Computed values

* GaN(0001), with NH2 on three in four of the top Ga atoms and NH3 on the rest, etch step *Ga + *NH2 + HF(g) + HF(g) → *Ga-F + HF(g) + NH3(g) (HF turning NH2 into NH3, with a second HF as the proton's relay), 1.05 nm² cell: transition-state theory on ωB97M-V//r2SCAN+rVV10 (remark: not checked against measurements; a barrierless path may exist; a higher saddle may lie on the way; the polar slab has an unscreened field; the saddle covers only a later part of the step) log10 of the rate constant of crossing the barrier in s⁻¹ from the start of the path, 25 °C -11.3, log10 of the rate constant of crossing the barrier in s⁻¹ from the start of the path, 250 °C -1.1, log10 of the rate constant of crossing the barrier in s⁻¹ from the start of the path, 600 °C 4.3
* α-quartz SiO2(0001) with 9.7 geminal silanols per nm², etch step (*O)2Si(OH)2 + HF(g) + NH3(g) → (*O)SiF(OH)2 + *OH + NH3(g) (HF breaking the Si-O back bond, with NH3 as the proton's relay), 1.44 nm² cell: transition-state theory on ωB97M-V//r2SCAN+rVV10 (remark: r2SCAN+rVV10 missed its lab check on barriers; a lower path may exist; the products lie above the transition state) log10(k/s⁻¹) from the adsorbed state at 25 °C -12.7, log10(k/s⁻¹) from the adsorbed state at 250 °C -1.8, log10(k/s⁻¹) from the adsorbed state at 600 °C 4.0
* β-Si$_{3}$N$_{4}$(0001) surface with 6.0 NH$_{2}$/nm² and 6.0 NH/nm², reaction Ga-N-H* + TiCl4 → Ga-N-TiCl3* + HCl (next cycle's ligand exchange; following N-H* + GaMe3 → N-GaMe2* + CH4 and then N-GaMe2* + NH3 → N-GaMe(NH2)* + CH4 and then N-GaMe(NH2)* + NH3 → N-Ga(NH2)2* + CH4; the grafted Ga is bonded to one N and one NH2 of the surface), A$_{cell}$ = 1.50 nm²: transition-state theory on RPBE//r2SCAN+rVV10 (remark: r2SCAN+rVV10 missed its lab check on barriers; a higher saddle may lie on the way; the products lie above the transition state) log10(k/s⁻¹) from the adsorbed state at 100 °C 0.7, log10(k/s⁻¹) from the adsorbed state at 200 °C 3.2, log10(k/s⁻¹) from the adsorbed state at 300 °C 4.8, log10(k/s⁻¹) from the adsorbed state at 400 °C 5.9
* adatom-reconstructed clean Si(111)-2×2, reaction Sb(CH3)3(g) → Sb(CH3)2* + CH3* (dissociative adsorption; Sb(CH3)2 goes to the Si rest atom and CH3 to the Si adatom) at an adatom and the nearest rest atom (bare Si and bare Si), in-plane supercell area 1.54 nm²: transition-state theory on r2SCAN+rVV10 (remark: this method missed its lab check on barriers; a spin crossing wasn't calculated; the path was followed in a higher electronic state; the surface has already gained unpaired spins) log10(k/s⁻¹) from the adsorbed state at 400 °C 5.4, log10(k/s⁻¹) from the adsorbed state at 600 °C 7.2, log10(k/s⁻¹) from the adsorbed state at 800 °C 8.3, log10(k/s⁻¹) from the adsorbed state at 1000 °C 9.0
* monoclinic HfO$_{2}$($\bar{1}$11) ALD starting surface with 2.3 terminal hydroxyls and 2.3 bridging hydroxyls (OH) per nm², reaction O-H* + W(NtBu)2(NMe2)2 → O-W(NtBu)2(NMe2)* + HNMe2 (first ligand exchange), in-plane supercell area 1.31 nm²: transition-state theory on HSE06-D3(BJ)//r2SCAN+rVV10 (remark: r2SCAN+rVV10 missed its lab check on barriers; a lower path may exist; the products lie above the transition state) log10(k/s⁻¹) from the adsorbed state at 100 °C 11.0, log10(k/s⁻¹) from the adsorbed state at 200 °C 11.4, log10(k/s⁻¹) from the adsorbed state at 300 °C 11.6, log10(k/s⁻¹) from the adsorbed state at 400 °C 11.7
* H/Ge(110) at a coverage of one H on every top-layer Ge atom, etch step (*Ge)(*GeH)2Ge(OH) + H2O(g) + NH3(g) → (*Ge)(*GeH)Ge(OH)2 + *GeH2 + NH3(g) (H2O breaking the Ge-Ge chain bond, with NH3 as the proton's relay), A$_{cell}$ = 1.36 nm²: transition-state theory on RPBE//r2SCAN+rVV10 (remark: r2SCAN+rVV10 missed its lab check on barriers) log10(k/s⁻¹) for barrier crossing from the adsorbed state at 25 °C -27.0, log10(k/s⁻¹) for barrier crossing from the adsorbed state at 250 °C -10.5
* bare (001) face of tetragonal-phase SrTiO$_{3}$, terminated by a TiO$_{2}$ plane, etch step ClF3(g) → Cl (on 2 O) + 3 F (each on 1 Ti) (ClF3 breaking its Cl-F bond), 1.21 nm² slab cell: transition-state theory on r2SCAN+rVV10 (remark: not checked against measurements; a lower path may exist) log10(k/s⁻¹) from the adsorbed state at 25 °C 10.3, log10(k/s⁻¹) from the adsorbed state at 250 °C 11.1, log10(k/s⁻¹) from the adsorbed state at 600 °C 11.6
* Pd(111) with 1.0 Cl per nm² on its terrace, etch step *Pd + *Cl → PdCl(g) (the Pd is an adatom, and takes Cl from the terrace), 1.05 nm² cell: transition-state theory on RPBE//r2SCAN+rVV10 (remark: not checked against measurements; its electronic state is in doubt; the products lie above the transition state; the saddle may be that of another motion) log10(k/s⁻¹) for barrier crossing at 25 °C 10.8, log10(k/s⁻¹) for barrier crossing at 250 °C 11.5, log10(k/s⁻¹) for barrier crossing at 600 °C 11.8
* hydroxylated α-Al2O3(0001), with 15.3 bridging OH per nm², reaction Fe(CO)5 → Fe(CO)4* + CO (neutral ligand's displacement), 1.37 nm² cell: transition-state theory on rev-vdW-DF2//r2SCAN+rVV10 (remark: not checked against measurements) log10(k/s⁻¹) from the adsorbed state at 300 °C -1.6, log10(k/s⁻¹) from the adsorbed state at 400 °C 0.7
* Si(001) 2×1 surface without co-adsorbates, reaction SiH2Cl* → SiHCl* + H* (decomposition of an adsorbed fragment; the group's H moves to a surface Si atom that is three or more bonds from its site, and its Si atom bonds to a surface Si atom that is two bonds from its site) at the two atoms of one dimer (Ge-SiH2Cl and Ge-Cl), in-plane supercell area 2.36 nm²: transition-state theory on rev-vdW-DF2//r2SCAN+rVV10 (remark: r2SCAN+rVV10 missed its lab check on barriers; a lower path may exist; may be too high, as neighbouring dimers tilt alike at a saddle; other bonds change too; the reference surface relaxed to a lower form) log10(k/s⁻¹) at 400 °C 2.7, log10(k/s⁻¹) at 600 °C 4.9, log10(k/s⁻¹) at 800 °C 6.3, log10(k/s⁻¹) at 1000 °C 7.3
* H-passivated GaP(001) with a 2×2 reconstruction, reaction Mg(C5H5)2(g) + H* → MgC5H5* + C5H6(g) (exchange with a surface group; the molecule's C atom bonds to the surface group's H atom, and the rest of the molecule stays on the surface) at a surface P atom, dimers with one H each, 1.18 nm² simulation cell: transition-state theory on ωB97M-V//r2SCAN+rVV10 (remark: not checked against measurements) log10(k/s⁻¹) from the adsorbed state at 400 °C 5.2, log10(k/s⁻¹) from the adsorbed state at 550 °C 6.6, log10(k/s⁻¹) from the adsorbed state at 700 °C 7.6
* clean (10$\bar{1}$0) surface of InN, reaction Ga(C2H5)3(g) → Ga(C2H5)2* + C2H5* (dissociative adsorption; Ga(C2H5)2 goes to the N atom and C2H5 to the In atom) at two bonded surface atoms (bare In and bare N), in-plane supercell area 1.61 nm²: transition-state theory on HSE06-D3(BJ)//r2SCAN+rVV10 (remark: r2SCAN+rVV10 missed its lab check on barriers) log10(k/s⁻¹) from the adsorbed state at 400 °C 12.0, log10(k/s⁻¹) from the adsorbed state at 550 °C 12.2, log10(k/s⁻¹) from the adsorbed state at 700 °C 12.2
* β2(2×4) InAs (001) slab with an otherwise bare surface, reaction AsH2C(CH3)3(g) + CH3* → AsHC(CH3)3* + CH4(g) (exchange with a surface group; the molecule's H atom bonds to the surface group's C atom, and the rest of the molecule stays on the surface) at a surface In atom at the trench's edge, H* on an As next to the site, 2.96 nm² cell: transition-state theory on HSE06-D3(BJ)//r2SCAN+rVV10 (remark: not checked against measurements) log10(k/s⁻¹) from the adsorbed state at 400 °C 2.2, log10(k/s⁻¹) from the adsorbed state at 550 °C 4.1, log10(k/s⁻¹) from the adsorbed state at 700 °C 5.3
* amorphous Si2N2O with 1.7 NH2, 3.4 OH and 3.4 NH per nm², etch step (*NH)2(*O)Si(OH) + HF(g) + H2O(g) → (*NH)2(*O)SiF + H2O(g) + H2O(g) (HF replacing OH, with H2O as the proton's relay), at the Si that starts bonded to O at 1.62, O at 1.66, N at 1.70 and N at 1.73 Å, whose 1.62 Å bond breaks, 1.18 nm² cell: transition-state theory on HSE06-D3(BJ)//r2SCAN+rVV10 (remark: r2SCAN+rVV10 missed its lab check on barriers; a higher saddle may lie on the way; its edge-sharing tetrahedra may be unusually reactive; one patch of a glass that a learned potential made; one site of one small amorphous model; the saddle may be that of another motion; the surface is metastable, as it has a lower form) log10(k/s⁻¹) for barrier crossing from the adsorbed state at 25 °C -13.2, log10(k/s⁻¹) for barrier crossing from the adsorbed state at 250 °C -2.6, log10(k/s⁻¹) for barrier crossing from the adsorbed state at 600 °C 2.9
* otherwise clean AlAs(110) surface, reaction Ga(CH3)2* → GaCH3* + CH3* (decomposition of an adsorbed fragment; the group's CH3 moves to a surface Al atom that is three or more bonds from its site, and its Ga atom bonds to a surface As atom that is two bonds from its site) at two bonded surface atoms (Al-CH3 and As-Ga(CH3)2), in-plane supercell area 1.36 nm²: transition-state theory on HSE06-D3(BJ)//r2SCAN+rVV10 (remark: r2SCAN+rVV10 missed its lab check on barriers) log10(k/s⁻¹) at 400 °C 6.8, log10(k/s⁻¹) at 550 °C 7.9, log10(k/s⁻¹) at 700 °C 8.6
* stepped 4H-SiC(0001) surface with bilayer steps, H-terminated except at the reaction site, reaction SiH3* + H* → SiH2* + H2(g) (elimination from an adsorbed fragment; the group's H leaves with the other site's H) at an atom of a step's edge and a top atom bonded to it (C-SiH3 and Si-H), in-plane supercell area 2.62 nm²: transition-state theory on HSE06-D3(BJ)//r2SCAN+rVV10 (remark: not checked against measurements) log10 of the rate constant in s⁻¹ from the start of the path at 1100 °C 2.2, log10 of the rate constant in s⁻¹ from the start of the path at 1350 °C 4.0, log10 of the rate constant in s⁻¹ from the start of the path at 1600 °C 5.3